Computed values

Formula; Symmetry; Functional; Energy of formation [eV per atom]
Ga2SbAs; Cmmm; r²SCAN; -0.24